{"compound": "reduced-density amorphous InGaZnO4 (ρ = 4.75 g cm⁻³)", "system": "Ga atom (neighbours O at 1.85, 1.87 and 1.89 Å; H at 1.63 Å; nearest metal Ga at 2.81 Å; 1.63 Å from the defect) at an O vacancy holding one H (charge +1; as H on metal; the missing O was bonded to 1 Ga and 2 Zn; nearest metals Ga at 1.8 Å, Zn at 2.1 Å, Zn at 2.8 Å, In at 3.1 Å and Ga at 3.7 Å)", "method": "r2SCAN", "remark": "such values missed their lab check; a learned potential made the glass; the sign means little, as η is near 1", "C_Q(⁷¹Ga) [MHz]": 18.3, "η_Q": 0.88}